DFT results

Crystal, Space group, System, Theory, Result
Ba3OSe2, P-3m1, -, DFT (PBEsol), "lowest zone-centre optic mode frequency (negative when imaginary) 43.79 cm^-1; relative permittivity εr (electronic contribution, averaged over directions) 5.475; long-wavelength index of refraction (isotropic average) 2.340"
GeO, Pmn21, -, optB88-vdW, lowest zone-centre optic mode frequency (negative when imaginary) 113.4 cm^-1
W3Ta, Immm, -2% biaxial strain parallel to (001), DFT (PBEsol), lowest zone-centre optic mode frequency (negative when imaginary) 138.4 cm^-1
sinoite (Si2N2O), -, -4.5% biaxial strain parallel to (010), DFT (PBEsol), "lowest zone-centre optic mode frequency (negative when imaginary) 202.9 cm^-1; average κL at 300 K 67.75 W/mK; κl,avg (300 K, no isotope scattering) 68.59 W/mK"
solid hydrogen peroxide (HO), P41212, -, MACE-MPA-0+D3(BJ) (machine-learned potential), lowest zone-centre optic mode frequency (negative when imaginary) 57.07 cm^-1
NbScO4, Pnc2, -, DFT (PBEsol), lowest zone-centre optic mode frequency (negative when imaginary) 148.0 cm^-1
ordered Hf0.5Ti0.5Au, P4mm, at 2.5 gigapascals, DFT (PBEsol), lowest zone-centre optic mode frequency (negative when imaginary) 103.7 cm^-1
V2C, P-31m, -, HSE06 hybrid DFT, lowest zone-centre optic mode frequency (negative when imaginary) 203.2 cm^-1
Al2AgNaS4, I-4, -1% biaxial strain parallel to (001), CHGNet 0.3.0 (machine-learned potential), lowest zone-centre optic mode frequency (negative when imaginary) 44.83 cm^-1
AuHf3, Pm-3n, -, r2SCAN meta-GGA, lowest zone-centre optic mode frequency (negative when imaginary) 78.52 cm^-1
PbOs2Ti, Fm-3m, -, HSE06 hybrid DFT, lowest zone-centre optic mode frequency (negative when imaginary) 168.7 cm^-1
Zr2CoSi2, C2/m, -3% uniaxial strain along [100], r2SCAN meta-GGA, lowest zone-centre optic mode frequency (negative when imaginary) 110.9 cm^-1
MgHg2Zn2Se5, Imm2, -, PET-OMAD-S (machine-learned potential), lowest zone-centre optic mode frequency (negative when imaginary) 13.79 cm^-1
SnAgMg6, P4/mmm, -, HSE06 hybrid DFT, lowest zone-centre optic mode frequency (negative when imaginary) 63.52 cm^-1
NiAg2W, P4/mmm, -, PET-OMat-S (machine-learned potential), lowest zone-centre optic mode frequency (negative when imaginary) 51.18 cm^-1
GaAu3La2, Pmm2, at the lattice parameters of Sr2Au3Ga, HSE06 hybrid DFT, lowest zone-centre optic mode frequency (negative when imaginary) 44.31 cm^-1
Al3CuAs2Te2, P-4m2, -, BEEF-vdW, lowest zone-centre optic mode frequency (negative when imaginary) 50.12 cm^-1
purple plague (Al2Au), Fm-3m, -1% biaxial strain parallel to (111), EAM (force field), lowest zone-centre optic mode frequency (negative when imaginary) 156.0 cm^-1
Ir6TiHfSc4, C2/m, -, PET-OMat-S (machine-learned potential), lowest zone-centre optic mode frequency (negative when imaginary) 63.85 cm^-1
LiNbO3-type ZnTiO3, R3c, -0.8% uniaxial strain along [1-100], DFT (PBEsol), "lowest zone-centre optic mode frequency (negative when imaginary) 123.3 cm^-1; relative permittivity εr (electronic contribution, averaged over directions) 6.159; long-wavelength index of refraction (isotropic average) 2.482"
TiRb2Cl6, P-3m1, -, r2SCAN meta-GGA, "lowest zone-centre optic mode frequency (negative when imaginary) 50.39 cm^-1; relative permittivity εr (electronic contribution, averaged over directions) 3.213; long-wavelength index of refraction (isotropic average) 1.792; refractive index difference ne − no -0.014"
AcCsS2, P63/mmc, -, SevenNet-l3i5+D3(BJ) (machine-learned potential), lowest zone-centre optic mode frequency (negative when imaginary) 29.97 cm^-1
ordered Mg0.5Cd0.5Sc, P4/mmm, -, DFT (PBEsol), lowest zone-centre optic mode frequency (negative when imaginary) 78.82 cm^-1; phonon-limited in-plane resistivity ρab at 300 K 44.80 μΩ-cm; phonon-limited electrical resistivity ρc at 300 K 25.16 μΩ-cm; electron-phonon coupling constant λ 0.257; electron mean free path at 300 K 4.987 nm
Sn2HfO6, P-31m, -, DFT (PBEsol), "lowest zone-centre optic mode frequency (negative when imaginary) 98.09 cm^-1; relative permittivity εr (electronic contribution, averaged over directions) 4.673; long-wavelength index of refraction (isotropic average) 2.162"